Simulation summary

Ni2ZrTi (space group C2/m), at 7.5 GPa; v2-sregTM; computed Eg 0.0 eV